Ag3Al4 (R3m) | DFT-r2SCAN | colour CIELAB (L*) 92 | colour CIELAB (a*) -1 | colour CIELAB (b*) -1 | colour CIELAB (C*) 1
ZrTaCo4 (F-43m) | DFT-r2SCAN | magnetic moment 0.83 μB per atom
Nd2NCl2F (Ibam) | DFT-r2SCAN (remark: 4f levels left out) | calculated least direct gap 3.05 eV
TiSnF6 (C2/m) | DFT-HSE06 | calculated band gap 3.80 eV
C4H12N4O7Zn (P-1) | r²SCAN+rVV10 | field gradient Vzz (Zn) -9.22 ×10²¹ V/m² | field gradient's asymmetry (Zn) 0.60 | quadrupole coupling size (Zn) 27.2 MHz | highest NQR line (Zn) 7.68 MHz
PtZnAl4 (I41/amd) | DFT-r2SCAN | interband ε2 (3 eV) 22 | interband ε2 (5 eV) 5.2
NaZnHSe (R-3m) | DFT-r2SCAN | energy above hull 0.0 meV/atom | cohesive energy 2.56 eV/atom | density 3.83 g/cm³
LaMg3As3 (R-3) | r²SCAN+rVV10 | field gradient Vzz (La) -1.51 ×10²¹ V/m² | field gradient's asymmetry (La) 0.00 | quadrupole coupling size (La) 7.53 MHz | highest NQR line (La) 1.61 MHz | field gradient Vzz (Mg) -0.59 ×10²¹ V/m² | field gradient's asymmetry (Mg) 0.58
Nb2MnRu (Fm-3m) | DFT-r2SCAN | states at the Fermi level 0.82 per eV per atom
Al2BiP (I-42d) | r²SCAN+rVV10 | bulk over shear modulus 1.79 | longitudinal sound speed 4.90 km/s | transverse sound speed 2.78 km/s | mean sound speed 3.09 km/s | Debye temperature 313 K | minimum lattice thermal conductivity 0.67 W/(m K)
SrPd2Ge (Pnma) | DFT-r2SCAN | interband ε2 (3 eV) 10 | interband ε2 (5 eV) 4.7
Zr2MoGe6 (C222) | DFT-r2SCAN | elastic constant (C11) 259 GPa | elastic constant (C12) 65.5 GPa | elastic constant (C13) 54.9 GPa | elastic constant (C22) 246 GPa | elastic constant (C23) 64.9 GPa | elastic constant (C33) 349 GPa
Th3NH5 (C2/c) | DFT-r2SCAN | formation energy -0.85 eV per atom
TlHgAlF6 (Imma) | r²SCAN with spin–orbit coupling | valence spin splitting 0.00 meV | valence spin splitting coefficient α 0.00 eV Å | conduction spin splitting 0.00 meV | conduction spin splitting coefficient α 0.00 eV Å
Mo3SCl7 (P3m1) | r²SCAN+U+rVV10 | Curie Weiss temperature -125 K
Y3TiFe8 (R3m) | DFT-r2SCAN | magnetic moment 1.16 μB per atom